Computed values

Formula; Symmetry; Method; Computed minimum direct energy gap [eV]
Cs2SnI6; Fm-3m; HSE06@PBE; 0.962
Pb3Zr2TiO9; Cm; HSEsol; 4.110